Simulation summary

Crystal; Symmetry; Functional; Result
C13H13N3OS; P21; r2SCAN+rVV10; distance between the nearest carbon and sulfur atoms 1.69 Å
Zr2RuSi2; P4/mbm; r2SCAN meta-GGA; "first-neighbor distance r(Si–Si) 2.43 Å; distance between the nearest ruthenium and silicon atoms 2.46 Å; distance between the nearest zirconium and silicon atoms 2.69 Å"
CaMg7; P-6m2; r2SCAN meta-GGA; "first-neighbor distance r(Mg–Mg) 3.20 Å; distance between the nearest calcium and magnesium atoms 3.27 Å"
Sr2CoSnO6; P4/mmm; r2SCAN+U; "distance between the nearest cobalt and oxygen atoms 1.82 Å; distance between the nearest tin and oxygen atoms 2.00 Å; distance between the nearest strontium and oxygen atoms 2.67 Å"
Be4H7Cl; Pmn21; r2SCAN meta-GGA; "distance between the nearest beryllium and hydrogen atoms 1.42 Å; distance between the nearest beryllium and chlorine atoms 2.02 Å"
SrHf(PO4)2; C2/c; r2SCAN meta-GGA; "distance between the nearest phosphorus and oxygen atoms 1.51 Å; distance between the nearest hafnium and oxygen atoms 2.01 Å; distance between the nearest strontium and oxygen atoms 2.65 Å"
C4H10Cl2N6O4Zn; P21/c; r2SCAN+rVV10; "distance between the nearest nitrogen and hydrogen atoms 1.01 Å; distance between the nearest carbon and oxygen atoms 1.25 Å; distance between the nearest zinc and oxygen atoms 2.03 Å; distance between the nearest hydrogen and chlorine atoms 2.23 Å"
Ba5In2Sn5; C2/m; r2SCAN meta-GGA; "distance between the nearest indium and tin atoms 2.94 Å; first-neighbor distance r(Sn–Sn) 3.34 Å; distance between the nearest barium and indium atoms 3.43 Å; distance between the nearest barium and tin atoms 3.52 Å"
ZrFePd6; P4/mmm; r2SCAN meta-GGA; "distance between the nearest iron and palladium atoms 2.74 Å; first-neighbor distance r(Pd–Pd) 2.74 Å; distance between the nearest zirconium and palladium atoms 2.79 Å"
Y6PtSe4; Cmcm; r2SCAN meta-GGA; "distance between the nearest yttrium and selenium atoms 2.81 Å; distance between the nearest yttrium and platinum atoms 2.87 Å"
Rb3AgF4; Pmn21; r2SCAN meta-GGA; "distance between the nearest silver and fluorine atoms 2.34 Å; distance between the nearest rubidium and fluorine atoms 2.69 Å"
K6SnI8; Fm-3m; r2SCAN+rVV10; "distance between the nearest tin and iodine atoms 3.21 Å; distance between the nearest potassium and iodine atoms 3.48 Å"